Relaxed structures from a DFT study of one H2O molecule in amorphous Y2Si2O7

They can include metastable forms, forms that only their symmetry keeps from distorting, and reference structures, such as a clean host or a free molecule. Many lattices were held, and may come from another functional. Learned potentials proposed many of the starting structures, and made any amorphous part.

A cell of the film with one added H2O (2 H, 71 O, 20 Si and 20 Y atoms), relaxed in r2SCAN+rVV10:
113
Lattice="11.2853 0.0111 -0.2338 0.0026 11.2191 -0.3618 -0.2313 -0.3634 11.5603" pbc="T T T"
O 2.857 10.1 -0.149
O 8.839 10.065 -0.051
O 11.262 9.198 0.003
Y 9.065 2.914 0.054
Y 7.169 0.062 0.154
Y 8.38 6.327 0.158
Si 4.38 2.449 0.543
Y 1.453 3.034 0.697
O 10.443 6.069 0.964
O 5.331 1.185 1.069
Si 2.28 10.734 1.236
O 1.348 0.82 1.394
Y 5.826 7.915 1.365
O 8.429 1.396 1.483
O 10.784 3.252 1.528
Y 1.004 7.414 1.47
O 5.98 10.147 1.522
Y 10.475 0.174 1.624
O 8.505 4.444 1.642
O 6.414 5.874 1.733
O 3.768 7.164 1.673
O 8.13 7.991 1.723
O 3.532 2.948 1.814
Si 10.877 4.826 1.956
O 1.248 5.038 2.066
O 1.477 9.657 2.168
Si 5.093 0.163 2.396
Si 7.187 4.725 2.542
O 3.53 -0.079 2.595
O 8.825 10.55 2.595
Si 8.815 8.97 2.831
O 6.367 3.408 3.008
O 10.398 8.441 3.037
Si 3.588 6.776 3.212
O 10.61 5.192 3.527
O 11.087 1.011 3.572
O 2.053 7.28 3.574
Y 7.905 1.311 3.679
O 5.59 0.848 3.773
Y 4.313 3.21 3.847
O 3.627 5.263 3.823
O 7.752 5.352 3.995
O 4.741 7.608 4.073
O 8.058 8.556 4.234
O 1.88 2.934 4.284
Y 1.113 9.304 4.301
Y 1.411 5.253 4.544
Y 9.492 6.835 4.535
Si 0.941 1.675 4.702
O 3.142 9.402 5.082
O 8.394 3.008 5.204
O 1.918 0.484 5.312
Si 7.842 4.515 5.421
O 8.309 0.204 5.522
O 0.329 7.325 5.537
Si 4.32 8.369 5.468
Y 4.136 0.136 5.934
O 4.812 2.324 6.004
O 6.326 4.43 6
O 5.477 9.405 5.959
O 0.073 2.1 6.13
Y 7.677 9.586 6.238
O 8.758 5.519 6.299
O 9.485 8.203 6.45
O 0.367 9.729 6.42
O 0.901 4.673 6.503
O 3.757 7.277 6.553
Si 11.133 8.261 6.558
Y 8.877 1.636 6.939
Si 5.627 3.348 6.993
Si 0.496 3.336 7.199
Y 1.129 0.416 7.547
O 3.215 0.143 7.838
O 6.873 2.557 7.839
O 10.338 3.408 7.793
O 7.307 0.093 7.968
O 1.603 2.611 8.131
O 4.731 4.056 8.074
Y 9.166 6.763 8.211
Si 3.583 7.281 8.19
O 10.295 0.677 8.297
O 0.103 7.665 8.255
O 7.416 8.146 8.368
O 2.678 6.04 8.744
O 2.938 8.689 8.691
O 5.054 7.187 8.809
Si 6.632 1.223 8.887
O 5.087 1.16 9.269
Y 3.486 2.925 9.322
Si 10.379 4.139 9.288
O 0.223 5.267 9.296
O 10.092 9.651 9.332
O 8.96 4.873 9.463
Si 6.206 8.117 9.472
Y 3.673 10.695 9.522
O 1.021 -0.305 9.731
Si 10.683 -0.003 9.702
H 7.127 4.119 9.886
Y 1.121 8.695 9.938
O 5.68 9.639 9.858
Si 1.694 5.542 9.959
O 7.502 1.327 10.249
O 9.28 7.341 10.326
O 10.746 3.155 10.475
O 2.19 4.172 10.644
Si 9.647 8.835 10.709
O 7.059 4.072 10.854
O 6.502 7.371 10.901
O 1.51 6.773 10.989
O 10.229 0.675 11.075
O 3.034 1.451 11.061
H 6.013 3.677 11.104
O 4.896 3.184 11.238

A cell of the film with one added H2O (2 H, 71 O, 20 Si and 20 Y atoms), relaxed in r2SCAN+rVV10:
113
Lattice="11.2853 0.0111 -0.2338 0.0026 11.2191 -0.3618 -0.2313 -0.3634 11.5603" pbc="T T T"
O 2.84 10.123 -0.133
Y 7.198 11.146 -0.148
Y 8.457 6.435 0.044
O 8.963 10.038 -0.047
Y 9.089 2.868 0.052
O 0.056 9.128 0.174
Si 4.468 2.447 0.537
Y 1.501 3.025 0.725
O 10.469 6.133 0.961
O 5.354 1.126 1.076
Y 5.763 7.724 1.235
O 8.084 4.525 1.262
Si 2.271 10.757 1.254
O 1.338 0.85 1.438
Y 1.157 7.449 1.434
O 5.864 10.01 1.448
O 8.482 1.37 1.477
O 10.724 3.371 1.522
Y 10.47 0.092 1.657
O 3.65 7.209 1.696
O 3.609 2.962 1.808
O 8.063 7.85 1.768
Si 10.986 4.914 1.919
O 1.334 5.064 1.999
O 1.424 9.698 2.184
O 5.978 5.827 2.257
Si 5.088 0.075 2.387
Si 7.053 4.686 2.522
O 8.629 10.494 2.513
O 3.512 -0.076 2.63
Si 8.701 8.929 2.832
O 6.434 3.269 3.042
O 10.312 8.515 3.059
Si 3.586 6.785 3.252
O 10.676 5.264 3.479
O 10.962 1.073 3.581
O 2.035 7.287 3.608
Y 7.913 1.282 3.681
O 5.635 0.711 3.77
Y 4.357 3.266 3.836
O 7.915 5.197 3.885
O 3.582 5.279 3.889
O 4.698 7.643 4.114
O 1.807 2.948 4.269
O 7.986 8.516 4.253
Y 1.079 9.284 4.323
Y 9.47 6.832 4.498
Y 1.408 5.268 4.601
Si 0.86 1.697 4.696
O 8.445 2.942 5.215
O 3.073 9.369 5.194
O 1.828 0.475 5.271
Si 7.878 4.443 5.353
O 8.367 0.164 5.528
O 0.301 7.329 5.533
Si 4.321 8.396 5.514
Y 4.09 0.144 5.866
O 6.339 4.371 5.889
O 5.458 9.482 5.937
O 4.79 2.32 5.974
O 0.045 2.127 6.164
Y 7.66 9.591 6.233
O 8.738 5.479 6.257
O 9.459 8.159 6.453
O 0.325 9.726 6.452
O 0.855 4.705 6.552
O 3.931 7.275 6.645
Si 11.105 8.249 6.564
Y 8.889 1.609 6.953
Si 5.644 3.334 6.951
Si 0.474 3.356 7.244
Y 1.12 0.433 7.528
O 3.192 0.142 7.791
O 6.883 2.543 7.795
O 10.313 3.462 7.853
O 7.373 0.105 8.01
O 4.761 4.091 8.018
O 1.606 2.637 8.149
Y 9.157 6.684 8.14
O 0.089 7.622 8.246
O 7.39 8.124 8.249
O 10.34 0.744 8.341
Si 3.655 7.269 8.258
O 2.708 6.019 8.73
O 3.001 8.685 8.704
Si 6.633 1.235 8.894
O 5.074 7.172 9.044
O 5.062 1.206 9.161
Y 3.544 2.958 9.319
O 10.155 9.682 9.293
Si 10.393 4.1 9.39
O 0.195 5.276 9.396
Si 6.263 8.261 9.423
Y 3.665 10.759 9.486
O 1.073 -0.276 9.733
Si 10.738 0.031 9.722
O 8.932 4.734 9.724
O 5.698 9.786 9.675
Y 1.163 8.705 9.887
Si 1.719 5.541 9.96
O 9.354 7.355 10.197
O 7.431 1.343 10.305
H 5.573 5.774 10.257
O 10.849 3.064 10.493
Si 9.732 8.833 10.644
O 2.243 4.188 10.651
O 6.741 7.805 10.901
O 1.612 6.804 10.951
O 10.255 0.643 11.116
O 3.082 1.475 11.068
O 5.886 5.463 11.131
O 5.035 3.146 11.232
H 5.523 4.487 11.276

A cell of the film with one added H2O (2 H, 71 O, 20 Si and 20 Y atoms), relaxed in r2SCAN+rVV10:
113
Lattice="11.2853 0.0111 -0.2338 0.0026 11.2191 -0.3618 -0.2313 -0.3634 11.5603" pbc="T T T"
O 8.697 10.002 -0.237
O 2.837 10.145 -0.166
Y 7.164 0.157 0.034
Y 9.177 2.874 -0.042
O 11.171 9.25 -0.019
Y 8.396 6.352 0.103
Si 4.47 2.54 0.456
Y 1.548 3.078 0.677
O 5.333 1.209 1.001
O 10.412 6.075 1.001
O 8.239 4.391 1.245
Si 2.296 10.794 1.221
Y 5.838 7.994 1.278
O 1.385 0.897 1.378
O 8.48 1.364 1.41
O 10.793 3.324 1.484
Y 0.926 7.496 1.482
O 6.053 10.212 1.48
Y 10.535 0.154 1.568
O 8.179 8.005 1.591
O 3.596 3.009 1.739
O 3.797 7.274 1.658
O 6.389 5.989 1.774
Si 10.986 4.862 1.941
O 1.32 5.109 2.014
O 1.405 9.769 2.144
Si 5.128 0.21 2.34
Si 7.123 4.706 2.383
O 8.965 10.48 2.518
O 3.568 -0.077 2.571
Si 8.892 8.902 2.74
O 6.304 3.425 2.893
O 10.458 8.33 2.947
Si 3.586 6.847 3.179
O 10.987 1.13 3.529
O 10.684 5.184 3.512
O 2.046 7.337 3.536
Y 7.976 1.176 3.611
O 5.624 0.885 3.719
Y 4.318 3.264 3.776
O 7.888 5.218 3.819
O 3.637 5.331 3.795
O 4.726 7.66 4.093
O 8.124 8.507 4.132
O 1.835 2.99 4.243
Y 1.057 9.346 4.287
Y 9.502 6.787 4.53
Y 1.449 5.313 4.58
Si 0.869 1.746 4.664
O 3.075 9.458 4.994
O 8.438 2.873 5.071
O 1.823 0.518 5.245
H 6.285 6.867 5.16
Si 7.925 4.39 5.262
O 8.319 0.088 5.481
O 0.333 7.352 5.515
Si 4.256 8.47 5.451
Y 4.072 0.204 5.828
O 6.375 4.347 5.785
O 4.732 2.362 5.91
O 5.374 9.562 5.917
O 6.685 7.165 5.997
O 0.057 2.16 6.131
O 8.842 5.337 6.207
Y 7.6 9.476 6.214
O 0.318 9.746 6.424
O 0.892 4.728 6.53
O 3.663 7.369 6.523
O 9.476 8.115 6.457
Si 11.125 8.26 6.554
H 6.199 6.732 6.722
Si 5.635 3.35 6.85
Y 8.893 1.561 6.856
Si 0.512 3.375 7.221
Y 1.137 0.465 7.515
O 6.865 2.513 7.651
O 3.194 0.082 7.75
O 10.343 3.445 7.824
O 4.791 4.156 7.903
O 7.352 0.061 7.963
O 1.654 2.657 8.118
Y 9.212 6.645 8.16
Si 3.555 7.329 8.17
O 0.124 7.637 8.236
O 10.31 0.704 8.265
O 7.487 8.113 8.407
O 5.089 7.226 8.641
O 2.941 8.716 8.729
Si 6.643 1.255 8.784
O 2.667 6.081 8.757
O 5.091 1.185 9.146
O 10.12 9.635 9.251
Y 3.64 3.125 9.355
Si 10.411 4.061 9.361
O 0.146 5.299 9.374
Si 6.217 8.114 9.433
Y 3.658 10.773 9.464
Si 10.691 -0.011 9.646
O 1.033 -0.281 9.699
O 8.94 4.632 9.76
O 5.661 9.618 9.835
Y 1.11 8.736 9.933
Si 1.657 5.602 9.974
O 7.498 1.471 10.148
O 9.346 7.289 10.244
O 10.927 3.018 10.432
O 2.21 4.256 10.646
Si 9.598 8.826 10.607
O 6.456 7.278 10.822
O 10.194 0.603 11.032
O 3.079 1.536 10.994
O 1.467 6.834 10.999
O 5.034 3.227 11.152

A cell of the film with one added H2O (2 H, 71 O, 20 Si and 20 Y atoms), relaxed in r2SCAN+rVV10:
113
Lattice="11.2853 0.0111 -0.2338 0.0026 11.2191 -0.3618 -0.2313 -0.3634 11.5603" pbc="T T T"
Y 7.2 0.154 -0.056
O 8.75 10.023 -0.146
O 2.878 10.114 -0.09
Y 9.168 2.858 0.026
O 11.19 9.229 0.1
Y 8.398 6.342 0.179
Si 4.458 2.561 0.459
Y 1.525 2.989 0.747
O 5.4 1.293 0.957
O 10.41 6.027 1.081
O 6.037 10.263 1.122
O 8.261 4.365 1.307
Y 5.843 8.049 1.251
Si 2.368 10.742 1.319
O 8.501 1.32 1.439
O 1.4 0.81 1.486
Y 10.534 0.135 1.603
O 10.783 3.255 1.56
Y 0.929 7.434 1.611
O 6.458 6.021 1.705
O 8.238 7.996 1.687
O 3.57 2.967 1.753
O 3.895 7.258 1.872
Si 10.969 4.798 2.008
O 1.3 5.041 2.092
Si 5.238 0.21 2.245
O 1.554 9.668 2.255
Si 7.106 4.732 2.395
O 3.678 -0.043 2.592
O 9.019 10.447 2.61
Si 8.991 8.87 2.812
O 6.255 3.475 2.882
O 10.534 8.28 3.028
Si 3.594 6.689 3.325
O 5.919 9.078 3.34
O 5.831 0.836 3.605
O 10.961 1.076 3.605
O 10.665 5.101 3.586
Y 8.089 1.175 3.659
O 2.053 7.206 3.65
H 6.841 8.952 3.713
Y 4.331 3.116 3.781
O 3.575 5.134 3.801
O 7.849 5.237 3.844
H 5.426 8.361 3.823
O 1.835 2.878 4.303
O 8.235 8.513 4.255
Y 1.146 9.24 4.385
O 4.655 7.284 4.467
Y 1.448 5.168 4.639
Y 9.543 6.718 4.604
Si 0.88 1.637 4.728
O 8.421 2.917 5.143
O 3.162 9.285 5.144
O 1.845 0.395 5.286
Si 7.805 4.409 5.283
O 8.346 0.096 5.581
O 0.339 7.257 5.611
O 6.244 4.281 5.73
Si 4.226 8.223 5.737
Y 4.159 -0.002 5.902
O 4.765 2.162 5.889
O 0.08 2.067 6.207
O 5.457 9.197 6.182
O 8.639 5.414 6.263
Y 7.698 9.52 6.385
O 9.506 8.078 6.547
O 0.37 9.662 6.494
O 0.896 4.643 6.609
Si 5.551 3.267 6.81
O 3.495 7.201 6.761
Y 8.893 1.603 6.933
Si -0.124 8.175 6.879
Si 0.516 3.291 7.296
Y 1.174 0.382 7.566
O 6.818 2.542 7.664
O 3.237 -0.064 7.783
O 4.616 4.043 7.799
O 10.332 3.416 7.875
O 7.321 0.093 8.032
O 1.629 2.567 8.217
Y 9.198 6.606 8.248
O 10.316 0.635 8.292
O 0.162 7.593 8.336
O 7.477 8.064 8.338
Si 3.545 7.197 8.39
Si 6.608 1.319 8.816
O 5.092 7.109 8.784
O 2.97 8.606 8.934
O 2.702 5.927 8.982
O 5.069 1.198 9.203
O 10.141 9.601 9.336
Y 3.582 3.162 9.411
Si 10.381 4.04 9.418
Si 6.24 8.078 9.418
O 1.057 10.889 9.386
O 0.13 5.268 9.461
Y 3.682 10.732 9.535
Si 10.714 -0.046 9.689
O 5.705 9.602 9.745
O 8.916 4.645 9.776
O 7.509 1.567 10.142
Si 1.609 5.529 10.143
Y 1.12 8.7 10.055
O 9.361 7.286 10.315
O 10.876 3 10.494
Si 9.625 8.809 10.707
O 2.122 4.171 10.803
O 6.582 7.323 10.821
O 3.071 1.513 11.013
O 10.232 0.593 11.069
O 1.446 6.786 11.134
O 4.964 3.301 11.16

A cell of the film (70 O, 20 Si and 20 Y atoms), relaxed in r2SCAN+rVV10:
110
Lattice="11.2853 0.0111 -0.2338 0.0026 11.2191 -0.3618 -0.2313 -0.3634 11.5603" pbc="T T T"
O 8.757 10.003 -0.116
O 2.842 10.122 -0.124
Y 9.173 2.867 0.008
O 11.209 9.219 0.018
Y 7.181 0.122 0.092
Y 8.404 6.368 0.178
Si 4.469 2.513 0.509
Y 1.541 3.047 0.73
O 5.352 1.191 1.044
O 10.434 6.1 1.053
O 8.261 4.396 1.3
Y 5.805 7.953 1.33
Si 2.297 10.77 1.265
O 1.363 0.858 1.425
O 8.483 1.366 1.463
O 10.793 3.329 1.525
Y 1.004 7.477 1.514
O 6.018 10.167 1.484
Y 10.507 0.117 1.632
O 3.743 7.235 1.699
O 8.141 7.98 1.726
O 3.598 2.974 1.797
O 6.351 5.935 1.756
Si 10.99 4.868 1.981
O 1.327 5.093 2.064
O 1.441 9.724 2.201
Si 5.133 0.18 2.374
Si 7.112 4.692 2.412
O 3.567 -0.074 2.609
O 8.876 10.506 2.592
Si 8.843 8.931 2.843
O 6.333 3.387 2.937
O 10.424 8.396 3.043
Si 3.586 6.798 3.23
O 11.005 1.095 3.58
O 10.677 5.18 3.554
O 2.051 7.301 3.611
Y 7.968 1.246 3.663
O 5.654 0.834 3.755
Y 4.331 3.23 3.836
O 7.848 5.246 3.841
O 3.623 5.28 3.829
O 4.744 7.601 4.108
O 1.845 2.955 4.302
O 8.097 8.53 4.255
Y 1.103 9.308 4.352
Y 9.502 6.794 4.549
Y 1.448 5.275 4.627
Si 0.888 1.705 4.719
O 3.139 9.396 5.078
O 8.412 2.954 5.152
O 1.846 0.478 5.303
Si 7.818 4.45 5.296
O 8.348 0.162 5.541
Si 4.314 8.367 5.494
O 0.322 7.321 5.571
O 6.267 4.343 5.784
Y 4.112 0.125 5.912
O 4.739 2.291 5.955
O 5.478 9.396 5.981
O 0.063 2.131 6.183
O 8.659 5.462 6.253
Y 7.682 9.573 6.272
O 9.466 8.122 6.503
O 0.332 9.717 6.478
O 0.878 4.704 6.576
O 3.716 7.287 6.577
Si 11.117 8.237 6.605
Y 8.888 1.638 6.927
Si 5.586 3.339 6.886
Si 0.508 3.353 7.271
Y 1.137 0.439 7.567
O 6.84 2.563 7.721
O 3.197 0.04 7.803
O 10.326 3.458 7.86
O 4.702 4.12 7.92
O 7.338 0.113 7.999
O 1.632 2.632 8.183
Y 9.159 6.649 8.209
Si 3.555 7.284 8.217
O 10.295 0.698 8.313
O 0.094 7.618 8.291
O 7.428 8.081 8.374
O 2.927 8.691 8.734
Si 6.622 1.289 8.842
O 2.637 6.046 8.781
O 5.034 7.179 8.814
O 5.069 1.187 9.184
O 10.098 9.634 9.306
Y 3.618 3.103 9.416
Si 10.398 4.061 9.411
O 0.135 5.291 9.432
Si 6.203 8.098 9.467
Y 3.669 10.743 9.515
O 1.02 -0.293 9.747
Si 10.681 -0.014 9.698
O 8.928 4.633 9.812
O 5.685 9.625 9.848
Si 1.652 5.58 10.015
Y 1.114 8.719 9.956
O 7.478 1.466 10.21
O 9.313 7.301 10.289
O 10.912 3.002 10.468
O 2.192 4.236 10.703
Si 9.619 8.82 10.672
O 6.506 7.324 10.883
O 1.492 6.823 11.03
O 10.189 0.594 11.09
O 3.075 1.501 11.054
O 5.021 3.208 11.204
